Computed values

At the PBEsol on r²SCAN+rVV10 geometries level, a vacuum-separated HfO2 (210) slab containing 12 cation planes and constructed from the antipolar orthorhombic structure (space group Pbca) (indices in the a, b, c = 10.0, 5.2, 5.0 Å setting, adsorbate-free) (remark: not checked against measurements) shows a surface energy per unit area (mean of both faces) of 1.66 J/m^2, an E_rel (reference: bulk monoclinic P21/c) of 357.2 meV per cation, a bulk energy difference ΔE, parent phase minus monoclinic (P21/c) phase of 42.3 meV per cation and a magnitude of the vacuum-level step across the film of 0.00 eV.

At the LDA on r²SCAN+rVV10 geometries level, a free-standing (011) film of 8 cation layers cut from monoclinic (P21/c) ZrO2 (with 5 H2O taken up on each face per 38 Å² cell) (remark: the same calculation in r2SCAN+rVV10 missed its lab check) shows a surface energy per unit area (mean of both faces, relative to the crystal and free H2O at 0 K) of -1.47 J/m^2 and an E_ads per H2O on the clean slab (negative if exothermic) of -1.496 eV.

At the one-shot HSE06 on r²SCAN+rVV10 orbitals and geometries level, an m-Hf0.5Zr0.5O2 (-111) slab in vacuum (P21/c, 10 cation layers) (Hf and Zr ordered on alternating planes, unpassivated) (remark: not checked against measurements) shows a surface energy per unit area (mean of both faces) of 1.08 J/m^2 and an E_rel (reference: bulk monoclinic P21/c) of 148.0 meV per cation.

According to LDA on r²SCAN+rVV10 geometries, a freestanding anatase (I41/amd) TiO2 (001) slab with 6 cation layers (2×2 supercell, 3 HF adsorbed on each surface per 57 Å² cell) (remark: not checked against measurements) has a surface energy per unit area (mean of both faces, relative to the crystal and free HF at 0 K) of -0.35 J/m^2 and an E_ads per HF on the clean slab (negative if exothermic) of -1.993 eV.